At the r²SCAN on HSE06 geometries level, Y substituting for Ge in argutite (germanium dioxide) (charge +1, spin 1, about C2v symmetry, nucleus: Ge with 6 O at 1.79 to 1.94 Å, 1.94 Å from the atom with the most spin, mean of 2 alike) shows a CQ(⁷³Ge) of 25.8 MHz and a Voronoi atomic spin population ρ of -0.009 electrons.